We ran r2SCAN with HSE06 band edges on V_O in CdCsO9P3 (space group Pnma) (site 4c at 0.36 0.25 0.57, in the growth that favours it most) (remark: further charges may be stable) and found that its formation energy (charge +2, Fermi level at VBM) is -3.11 eV.